Calculated properties

formula, system, method, remark, ΔE_B(N 1s) vs. N bonded to 2 C and Si in gas-phase SiH2(NEt2)2 [eV]
β-Si3N4(0001) with 6.0 NH2 and 6.0 NH per nm², "N atom (in C4H13N2Si; bonded to 2 C and Si) of the adsorbed product of the step N-SiH2(NEt2)* + NH2 → N-SiH(NH2)(NEt2)* + H (earlier: SiH2(NEt2)2 binds at N-H and loses NEt2 as HNEt2), coverage 0.67 per nm²", PBEsol ΔSCF on r2SCAN+rVV10 geometries, not checked against measurements; the product may have lower forms, -1.08